Simulation summary

monoclinic Ca4IrGa (C2/c, No. 15)
functional: r2SCAN
absorption of a small sphere in water (400 to 700 nm): 31 μm²/μm³
absorption of a small sphere in water (700 to 1350 nm): 6.2 μm²/μm³

orthorhombic GdNi (Cmcm, No. 63)
functional: r2SCAN
absorption of a small sphere in water (400 to 700 nm): 17 μm²/μm³
absorption of a small sphere in water (700 to 1350 nm): 5.2 μm²/μm³

Sm (Fm-3m)
functional: r2SCAN
absorption of a small sphere in water (400 to 700 nm): 18 μm²/μm³
absorption of a small sphere in water (700 to 1350 nm): 4.5 μm²/μm³

tetragonal Ta4W3 (I4/mmm, No. 139)
functional: r2SCAN
absorption of a small sphere in water (400 to 700 nm): 12 μm²/μm³
absorption of a small sphere in water (700 to 1350 nm): 5.5 μm²/μm³